| Compound | Theory | Remark | Shortest distance to an Pt atom at the bottom of the step [angstrom] | q<sub>B</sub> at the foot of the step [e] | Unsigned Hirshfeld atomic spin moment at the foot of the step [μB] |
|---|---|---|---|---|---|
| Mo/Pt(111) (single adatom, B step, triangular microfacet) | GGA-PBEsol | the adatom is metastable, as it's lower once it enters or rearranges the surface | 2.49 | 1.05 | 0.00 |